At the transition-state theory on r2SCAN+rVV10 level, an isolated Ru adatom on Cu(100) with 25% Ag in the top layer (remark: not checked against measurements; the adatom is metastable, as it's lower once it enters or rearranges the surface; the added element's arrangement is assumed) shows a rate per path of hopping in the easiest direction (25 °C) of 210 s⁻¹, a rate per path of hopping in the easiest direction (100 °C) of 25000 s⁻¹, a rate per path of hopping in the easiest direction (250 °C) of 5.7e+06 s⁻¹ and a rate per path of hopping in the easiest direction (400 °C) of 1.2e+08 s⁻¹.